First-principles data

PBE0-D3(BJ)//ωB97X-D3(BJ) run on exit-channel complex of the gas-phase ReCl5 + SiH2I2 → ReCl4I + SiH2ClI ligand exchange, triplet (remark: not checked against measurements; strong spin-orbit coupling is left out) finished: enthalpy change from the free reactants at 298 K = -43.4 kJ mol⁻¹
HSE06 run on alpha-Al2O3 [R-3c], Hf on Al's site next to interstitial H, net spin 0 μB at charge +2 and 1 μB at charge +1, in a metastable form at charge +2 (remark: one charge is never the lowest (negative U); the pair isn't bound at some charges) finished: total mass-weighted distortion ΔQ (+2/+1) = 2.31 amu^½ Å, max. atomic displacement, +2/+1 = 1.12 angstrom
LAK on r2SCAN geometries run on InAs (F-43m) with Zr on 3.12% of the In sites (5.6×10²⁰ cm⁻³), periodic array of neutral dopants, at the undoped r2SCAN+rVV10 lattice, site symmetry 222, no spin-orbit coupling (remark: not checked against measurements; another form is close in energy, and other methods may prefer it; dopant states pin the Fermi level, so the carrier count is an estimate) finished: mean energy of the third-lowest majority-spin Zr d conduction-band level relative to the VBM = 2.27 eV, bottom of the third-lowest majority-spin Zr d level in the conduction band (above the valence band edge) = 2.03 eV, top of the third-lowest majority-spin Zr d level in the conduction band (above the valence band edge) = 2.40 eV, occupation of the third-lowest majority-spin Zr d level in the CB = 0.0 %, share on Zr of the third-lowest majority-spin Zr d level in the conduction band = 27 %
HSE06 run on monoclinic ZrO2 [P2_1/c], interstitial tantalum diffusion, path: the lowest for long-range travel along one line, charge +2 (remark: a rival form or path lies close; the supercell may bias an open shell's anisotropy; not checked against measurements) finished: lowest principal component of the activation elastic dipole tensor, transition state minus the orientation average of the ground state (positive if the crystal expands) = -10.3 eV, intermediate principal value of the saddle-point elastic dipole tensor relative to the orientation-averaged ground state (positive = expansive) = 4.6 eV, largest eigenvalue of ΔPij = Pij(saddle) − ⟨Pij(ground state)⟩ averaged over orientations (positive for lattice expansion) = 16.9 eV
r2SCAN run on cubic diamond (C), nearest-neighbor H_{i}–Si_{C} pair, net spin 1 μB at charge 0 and 0 μB at charge -1, in a metastable form at charge -1 (remark: the pair isn't bound at some charges) finished: total mass-weighted distortion ΔQ (0/-1) = 0.34 amu^½ Å, max. atomic displacement, 0/-1 = 0.04 angstrom
HSE06 run on HfZrO4 [Pc], C on O's site next to F on O's site, polar orthorhombic phase, Hf and Zr in alternate (001) planes, charge -2, spin 1/2, on the O site with 1 Hf and 2 Zr at a mean 2.11 Å and the O site with 2 Hf and 2 Zr at a mean 2.19 Å, about C1 symmetry, nucleus: Hf with 7 O at 2.03 to 2.26 Å, 3.38 Å from the atom with the most spin (remark: hardly checked against measurements for such a metal; the isotropic part lacks core polarization) finished: hafnium-177 hyperfine interaction tensor eigenvalue closest to zero = 28.0 MHz, intermediate-magnitude principal value of the ¹⁷⁷Hf hyperfine tensor = 30.3 MHz, largest-magnitude principal value of the ¹⁷⁷Hf hyperfine tensor = 30.8 MHz
RPBE//rev-vdW-DF2 run on I abstraction from CH3CH2I* to give C2H5* and I* on Mo(110) bearing 1.7 PhEt per nm², 1.75 nm² cell, PhEt: ethylbenzene (remark: a structure isn't fully relaxed; the search may have missed a lower arrangement of the layer) finished: intrinsic activation energy of the surface step, from the adsorbed reactant = 0.49 eV, ETS − E(separately adsorbed products) = 2.14 eV
HSE06 run on monoclinic Ga2O3, nearest-neighbor In_{Ga}–Fe_{Ga} pair, charge 0, spin 5/2, on the Ga site with 6 O at a mean 2.00 Å and the Ga site with 6 O at a mean 2.00 Å, about C1 symmetry, nucleus: O with 3 Ga at 1.86 to 2.07 Å and 1 Fe at 2.10 Å, 2.1 Å from the atom with the most spin finished: ¹⁷O principal hyperfine coupling constant (smallest in magnitude) = -6.82 MHz, intermediate-magnitude principal value of the ¹⁷O hyperfine tensor = -6.96 MHz, ¹⁷O principal hyperfine coupling constant (largest in magnitude) = -14.6 MHz, core-polarization contribution to the ¹⁷O isotropic hyperfine coupling constant = 1.89 MHz
r2SCAN on r2SCAN+rVV10 geometries run on α-cristobalite SiO2(101) with 4.9 single silanols per nm², Zr atom (bonded to 4 O, and to O of the surface) of intact adsorbed Zr(OEt)4, coverage 0.61 per nm² finished: atoms-in-molecules (AIM) charge on Zr in the ground state = 2.60 e, final-state partial charge on Zr from Bader analysis, including the charge of the core hole = 2.63 e, screening electrons gained by the adsorbate with the core hole (Bader count, which overstates charge transfer) = 0.11
r2SCAN on HSE06 geometries run on zircon-type HfSiO4, nearest-neighbor N_{O}–F_{O} pair, charge +1, spin 1/2, about Cs symmetry finished: combined contribution of all fluorine atoms to the net spin magnetisation = 0.00 electrons, combined contribution of all hafnium atoms to the net spin magnetisation = -0.02 electrons, combined contribution of all nitrogen atoms to the net spin magnetisation = 0.85 electrons, combined contribution of all oxygen atoms to the net spin magnetisation = 0.16 electrons, combined contribution of all silicon atoms to the net spin magnetisation = 0.01 electrons
r2SCAN+rVV10 run on amorphous La2Si2O7, reaction Si-O + H2 → Si-H + H-O of one molecule with one Si-O bond, at the bond with the lowest transition state found (remark: barely checked against measurements; a learned potential made the glass; probably about 0.2 eV too low, to judge by coupled cluster on molecules; the search is unsure in glasses with a metal; the attacked bond doesn't fully break) finished: activation energy relative to the molecule's lowest-energy state next to the bond = 1.30 eV
HSE06 on r2SCAN geometries run on In-Ga-Zn oxide (amorphous, 5:1:6 metal atomic ratio), O atom (bonded to 3 In and 1 Zn; 3.75 Å from the defect) at interstitial H (charge +1; as a hydroxyl; nearest metals In at 2.6 Å, In at 2.7 Å, In at 2.7 Å, Zn at 2.9 Å and Ga at 2.9 Å) (remark: such values missed their lab check; a learned potential made the glass; includes a lasting rearrangement of the glass) finished: ¹⁷O C_Q = 3.15 MHz
PBE0-D3(BJ)//ωB97X-D3(BJ) run on the reactant complex of the gas-phase protolysis Mo(N(CH3)2)4 + HCOOH → Mo(N(CH3)2)3(HCOO) + HN(CH3)2, singlet (remark: not checked against measurements) finished: enthalpy change from the free reactants at 298 K = -43.8 kJ mol⁻¹
ωB97M-V/SMD//B3LYP-D4 run on the first intermediate in the aqueous cleavage of the Si-N bond of Si(NH2)(OH)2-NHSiH3 (a cluster model of silicon nitride) by two HF, 3 further explicit waters, etchant at 1 mol/L, its parts already together, associative path; at this point: adduct finished: Wiberg bond index of the Si–N bond to the leaving group = 0.76, partial charge on the central Si from IAO population analysis = 1.85 e, charge of the departing N atom in the intrinsic atomic orbital basis = -1.19 e, WBI(Si–F, new bond) = 0.46
HSE06 on r2SCAN+rVV10 geometries run on Sc-substituted Pbca HfO2 (antipolar orthorhombic), Sc/(all cations) = 6.25%, compensating O vacancy site fraction = 1.56%, clamped to the polar phase's (111) plane at +1% biaxial strain, in its own lowest orientation, one quasi-random Hf30Sc2O63 cell (remark: not checked against measurements) finished: offset of the highest occupied level from that of the polar Pca2_1 film, aligned at the anions = -0.10 eV, E_CBM − E_CBM(polar Pca21 film), aligned at the anions = -0.10 eV
HSE06 run on baddeleyite-type HfO2, nearest-neighbor Sc_{Hf}–F_{O} pair, in its lowest form at each charge (remark: not checked against measurements) finished: lowest eigenvalue of the elastic dipole tensor in charge state 0 (positive for lattice expansion) = -2.5 eV, P2 (q = 0), elastic dipole tensor eigenvalue with P1 ≤ P2 ≤ P3 (positive for expansion) = 0.2 eV, highest principal component of the elastic dipole tensor, P_max (charge state 0, positive for expansion of the host) = 2.0 eV